r²SCAN run on ordered Hf₀.₅Zr₀.₅O₂ (space group P2₁), Ce atom occupying a Hf lattice site, ordered phase of the alloy (remark: this charge state isn't settled) finished: local magnetic moment on the Ce atom in charge state -1, within its PAW sphere = 0.92 μ_B, local magnetic moment on the Ce atom in charge state -3, within its PAW sphere = 0.92 μ_B